lead zirconate titanate 50/50 [R3m] was studied in revTPSS (remark: doubtful: it includes the strain energy of another functional's geometry), where its E − E(Pmm2) equals -11.65 meV/atom.